Simulation summary

free-standing puckered GeS ML with Se at one S site by hybrid DFT (HSE06) (remark: not checked against measurements) → E$_{f}$ (q = 0) vs. solid Se and α-S 0.11 eV
Mn interstitial inside the layer of free-standing monolayer 2H-MoTe$_{2}$ by r²SCAN+rVV10 (remark: not checked against measurements) → formation energy in the 0 charge state from α-Mn 0.88 eV
Cd_W in free-standing monolayer 2H-WS$_{2}$ by hybrid DFT (HSE06) (remark: not checked against measurements) → formation energy for charge state q = 0, with μ_Cd from hexagonal close-packed Cd and μ_W from body-centered cubic W 6.30 eV
Ti on Mo's site in free-standing monolayer MoS2 (2H) under 4% biaxial tension by hybrid DFT (HSE06) (remark: a lower bound, as the guest's own compounds aren't counted; not checked against measurements) → defect formation energy in the neutral charge state, Mo-rich limit, hcp Ti reference -0.72 eV, defect formation energy in the neutral charge state, S-rich limit, hcp Ti reference -3.49 eV